DFT results

1. 1T-HfSe2 [P-3m1], nanosheet, 3-layer slab: r2SCAN+rVV10 E_vac − E_CBM 5.1 eV